Simulation summary

| formula | space group | system | functional | remark | result |
|---|---|---|---|---|---|
| wurtzite indium monophosphide | P63mc, No. 186 | +3.6% uniaxial deformation along [0001], cell otherwise fixed | PET-OMat-S (machine-learned potential) | - | strain energy per atom 12.25 meV per atom; uniaxial stress σ (positive in tension) 3.967 GPa |
| CaMgH4 | P21/m | -1.5% biaxial strain in the (010) plane | PBE | - | strain energy per atom 1.327 meV per atom; average in-plane normal stress (+ tensile, − compressive) -1.168 GPa |
| Sn2Si3Ge5 | R3m, No. 160 | under uniaxial strain of -3% in the [1-100] direction | SevenNet-l3i5 (machine-learned potential) | - | strain energy per atom 5.172 meV per atom; uniaxial stress σ (positive in tension) -2.201 GPa |
| magnesium aluminium oxide | R3m, No. 160 | -1% equibiaxial strain in (0001) | PET-MAD-S 1.6 (machine-learned potential) | - | strain energy per atom 2.654 meV per atom; average in-plane normal stress (+ tensile, − compressive) -4.600 GPa |
| GeBi2Te4 | - | ultrathin sheet, uniaxial ΔL/L0 = -1.6% along the in-plane direction orthogonal to a shortest lattice vector | PET-MAD-S 1.6 (machine-learned potential) | - | strain energy per atom 1.281 meV per atom; uniaxial stress (tension positive) -1.086 N/m |
| sodium lanthanum titanate | P4/mmm, No. 123 | +2% equibiaxial strain in (110) | PET-OMat-S+D3(BJ) (machine-learned potential) | - | strain energy per atom 9.709 meV per atom; average in-plane normal stress (+ tensile, − compressive) 6.459 GPa |
| In5P3As2 | Cm, No. 8 | under uniaxial strain of -1.2% in the [010] direction | GFN1-xTB (tight binding) | - | strain energy per atom 0.721 meV per atom; uniaxial stress σ (positive in tension) -0.719 GPa |
| lead(II) titanate | P4mm, No. 99 | +3.6% equibiaxial strain in (001) | LDA | - | strain energy per atom 24.71 meV per atom; average in-plane normal stress (+ tensile, − compressive) 9.345 GPa |
| Ti5CoSb2 | I4/mcm, No. 140 | (100) biaxial strain, ε∥ = +3%, ε⊥ = 0 | PET-OMAD-S (machine-learned potential) | - | strain energy per atom 23.36 meV per atom; average in-plane normal stress (+ tensile, − compressive) 6.945 GPa |
| gallium monophosphide | R-3m, No. 166 | -0.75% equibiaxial strain in (0001) | LDA | - | strain energy per atom 1.439 meV per atom; average in-plane normal stress (+ tensile, − compressive) -1.521 GPa |
| ScSn3Si4 | Pm-3m | -0.75% biaxial strain in the (001) plane | PET-OMat-S (machine-learned potential) | - | strain energy per atom 1.418 meV per atom; average in-plane normal stress (+ tensile, − compressive) -1.464 GPa |
| Fe6PtCo | P4/mmm, No. 123 | -3% equibiaxial strain in (110) | MACE-MPA-0 (machine-learned potential) | - | strain energy per atom 13.11 meV per atom; average in-plane normal stress (+ tensile, − compressive) -5.074 GPa |
| KLaO2 | R-3m, No. 166 | +3.6% equibiaxial strain in (10-10) | PET-OMat-S+D3(BJ) (machine-learned potential) | - | strain energy per atom 18.36 meV per atom; average in-plane normal stress (+ tensile, − compressive) 4.203 GPa |
| GaInAsSb | Pmm2 | +4.5% shear strain between [100] and [010] | PBE+D3 | - | strain energy per atom 3.191 meV per atom; shear stress 0.790 GPa |
| Cu2CdTiS4 | I-42m, No. 121 | -1.5% equibiaxial strain in (110) | PET-MAD-S 1.6 (machine-learned potential) | - | strain energy per atom 2.845 meV per atom; average in-plane normal stress (+ tensile, − compressive) -1.573 GPa |
| beta-tritin tetranitride | P63/m, No. 176 | under uniaxial strain of -4.5% in the [0001] direction | PBEsol | doubtful | strain energy per atom 25.06 meV per atom |